How well do first-principles methods describe Tb3CuSiS7 (P63)?

Density: calculated: r²SCAN 5.44 g/cm³ | expt.: 5.493 g/cm³ (hexagonal, calculated from X-ray cell)